compound & space group & system & functional & remark & result \\
\hline
H/W(110) at a coverage of 1.2 atoms/nm² & - & recoil ejection of WH from the surface, collective kick of the WH unit (shared ligands in) along the surface normal, outward, 10 W–W and 2 H–W bonds to the surface, W at −1.10 Å relative to the highest atom, 0.85 nm² cell, 0 K, one 10.74 eV trajectory, departing species = kicked atoms with ligands that went along, minus any shed & r²SCAN molecular dynamics & - & m$_{sph}$ of the departing fragment at t = 16.19 fs 0.00 μB; m$_{sph}$ of the departing fragment at t = 33.79 fs 1.54 μB; m$_{sph}$ of the departing fragment at t = 51.39 fs 2.26 μB; m$_{sph}$ of the departing fragment at t = 73.39 fs 3.38 μB; m$_{sph}$ of the departing fragment at t = 99.39 fs 3.91 μB; m$_{sph}$ of the departing fragment at t = 131.92 fs 4.19 μB \\
bare (111)-oriented platinum surface & - & surface Pt atom (bonded to 9 Pt, and to C of the adsorbate; 0.2 Å above the adsorbate-free surface's top heavy atom; Pt-Pt 2.77 to 2.91 Å, Pt-adsorbate C 1.84 Å) beside reacted Mo(CO)6 (split into C5MoO5 (on Pt) and CO (on Pt)), surface coverage 0.94 nm⁻² & r²SCAN ΔSCF on r²SCAN+rVV10 geometries & its lab check passed, but had no case like this; other products may be lower & Pt 4f7/2 binding energy (referenced to the Fermi level, calibrated to one measured line) 72.33 eV; E$_B$(Pt 4f7/2) − E$_B$(substrate Pt 4f7/2) 1.27 eV; Pt 4f7/2 BE shift from the substrate line (initial-state part only) 0.85 eV; final-state contribution to the Pt 4f7/2 core-level shift relative to the substrate peak 0.42 eV \\
bixbyite Y$_2$O$_3$ & - & iron atom occupying an yttrium lattice site (Fe$_\text{Y}$), charge -2, spin 3/2, on the Y site with 6 O at a mean 2.28 Å, about C1 symmetry, nucleus: O with 1 Fe at 2.14 Å and 3 Y at 2.22 to 2.28 Å, 2.14 Å from the atom with the most spin & HSE06 & - & ¹⁷O principal hyperfine coupling constant (smallest in magnitude) -1.62 MHz; intermediate-magnitude principal value of the ¹⁷O hyperfine tensor -4.28 MHz; oxygen-17 hyperfine interaction tensor eigenvalue farthest from zero -5.22 MHz; core-polarization contribution to the ¹⁷O isotropic hyperfine coupling constant 0.62 MHz \\
regular Si-Si bond with added H and F near the interface of Si4O5N2 on Si(001) & - & 1.0 Å on the silicon side of interface no. 1 & HISS & one site in one model; one charge is only metastable; its rebonding leaves an atom further out short of a bond; the defect moves or rebonds away from this site; the same calculation in HSE06 missed its lab check & energy of the +1/0 charge transition level above the valence-band maximum of silicon -0.47 eV \\
solid Al(C13H30N3S)(Me)2 (C13H30N3S has SMILES CC(C)(C)N=S(C)(=NC(C)(C)C)[N-]C(C)(C)C) & - & molecular crystal, space group P21/c, 8 formula units per primitive cell, an ordered model of a disordered crystal & r²SCAN+rVV10//rev-vdW-DF2 & the same calculation in rev-vdW-DF2 missed its lab check on differences between like compounds & static-lattice sublimation energy 113.2 kJ mol⁻¹; latent heat of sublimation at 298 K, estimated by subtracting 2RT from the static energy 108.2 kJ mol⁻¹ \\
amorphous InGaZnO$_4$ surface model (OH coverage = 6.9 nm⁻²) & - & band of the antisymmetric Sn-C stretch of CH3 bonded to Sn (2 modes per cell) at the reacting site before the step O-SnMe3* + H2O → O-SnMe2(OH)* + CH4 (earlier: SnMe4 binds at O-H and loses Me as CH4), 1.2 nm² supercell & r²SCAN+rVV10 & one small patch, and a learned potential made the glass & ⟨d⟩ of the stretching bonds 2.143 Å; bond-projected interatomic force constant in Cartesian coordinates 10.8 eV/Å² \\
reaction SiH3N(CH3)2* → N(CH3)2* + SiH3* on Si-terminated CoSi2(111) precovered with 3.4 (EtCp) per nm² & - & 1.49 nm² surface supercell & harmonic transition-state theory on rev-vdW-DF2 & this method missed its lab check on clean surfaces' barriers; the layer has a lower arrangement that the search missed; may be too fast, as any rise to the separated fragments isn't counted & log10 of the forward rate constant in s⁻¹ at 200 °C -6.5; log10 of the forward rate constant in s⁻¹ at 300 °C -3.7; log10 of the forward rate constant in s⁻¹ at 400 °C -1.8; log10 of the probability of reaction per impinging gas molecule at 300 °C, provided the layer does not block it -16.8 \\
gaseous WO2Me2 & - & name: dimethyldioxotungsten & binary-encounter-Bethe (BEB) theory on G0W0 levels//ωB97X-D3(BJ) & not checked against measurements & peak electron-impact total ionization cross section (TICS) 14.0 Å²; electron energy at the peak of the ionisation cross section 80 eV \\
breaking of the silicon-silicon bond in Si(SiH$_3$)(OH)$_2$-SiH$_3$ (a molecular model of silicon) by the F⁻ ion in water & - & no further explicit solvent waters, etchant at 1 M, associative pathway & LC-ωPBE-D3(BJ)/SMD//B3LYP-D4 & this method missed its lab check; the change with temperature is unreliable; with so few waters the barrier may be far off & log10(k$_{Eyring}$/s⁻¹) per bond at 80 °C with 1 mol/L etchant 9.5 \\
SiO$_2$ (amorphous, low density) & - & reaction Si-O + H2 → Si-H + H-O of one molecule with one Si-O bond, in the final state of the reaction at Si in 4-fold O coordination, cleaving a typical 1.62 Å bond to O that linked 2 Si at an angle of 129° & r²SCAN+rVV10 & the glass is a bond-switching model & Bader charge on the attacked Si atom 3.13 e; AIM charge on the departing oxygen atom -1.46 e; atoms-in-molecules (AIM) net charge of the molecule's attacking hydrogen -0.66 e; net Bader charge on the transferring H 0.66 e \\
an O vacancy with added NH near the interface of orthorhombic Hf0.5Zr0.5O2(100) on amorphous SiO2 & - & 0.3 Å into the orthorhombic Hf0.5Zr0.5O2 from interface 1 & HISS & one site in one model; a metastable level in HSE06; the passivant doesn't stay bonded at the defect; the defect moves or rebonds away from this site; includes a wider rearrangement of the stack; its depth differs with its charge; the same calculation in HSE06 missed its lab check & ε(+4/+3) − E$_{VBM}$ (orthorhombic Hf$_{0.5}$Zr$_{0.5}$O$_2$) 2.53 eV \\
monoclinic HfO2 & P21/c & Si on Hf's site next to W on Hf's site, charge -2, spin 1, about C1 symmetry, nucleus: Si with 3 O at 1.67 to 1.70 Å, part of the defect, 3.66 Å from the atom with the most spin & PBEsol on HSE06 geometries & may be spin-contaminated; the isotropic part lacks core polarization & isotropic part of the ²⁹Si hyperfine tensor 701 MHz; axial component b of the ²⁹Si hyperfine tensor (A∥ = a + 2b) 25.4 MHz \\